DFT results

| crystal | space group | system | theory | remark | formation energy E_f [eV] |
|---|---|---|---|---|---|
| Zr5C4N | No. 12 | neutral missing C atom (site 1 of 2), 30-atom supercell, elemental reference states | DFT (LDA) | doubtful: it includes the strain energy of another functional's geometry | 1.43 |